Simulation summary

formula, system, method, calculated largest gap near EF [eV], calculated HOMO-LUMO gap [eV]
Ge2O3, "S on the O site in a sheet, substituted fraction x = 1/18", HSE06, 4.587, 4.587